Q: What does r2SCAN meta-GGA give for Ra2Os7O18 (P-1, triclinic)?
A: The mean Ra Bader volume is 25.5 Å³, the mean Os Bader volume is 11.2 Å³ and the mean O Bader volume is 11.5 Å³.

Q: What does r2SCAN+U give for NiP5O14 (P21/c)?
A: The mean Ni Bader volume is 8.6 Å³, the mean P Bader volume is 2.9 Å³ and the mean O Bader volume is 16.2 Å³.

Task: estimate the r2SCAN meta-GGA result for ScVGe (P4/nmm, tetragonal).
Answer: mean Sc Bader volume 11.9 Å³, mean V Bader volume 13.1 Å³ and mean Ge Bader volume 26.1 Å³

Task: estimate the r2SCAN+rVV10 result for K2CaCeSe4 (P2/m).
Answer: mean K Bader volume 21.6 Å³, mean Ca Bader volume 14.0 Å³, mean Ce Bader volume 19.8 Å³ and mean Se Bader volume 40.0 Å³